Computed values

| formula | system | method | remark | +1/0 trap level above the valence band edge of 4H-SiC [eV] | 0/-1 trap level above the valence band edge of 4H-SiC [eV] |
|---|---|---|---|---|---|
| substitutional C on the Si site near the SiO2/4H-SiC(1-100) interface | 5.8 Å into the amorphous SiO2 from interface 1, at a site bonded to 4 O | TASK | one site in one model; one charge is only metastable; includes a wider rearrangement of the stack; not converged with the cell's size; its depth differs with its charge; the same calculation in HSE06 missed its lab check | -0.92 | 4.23 |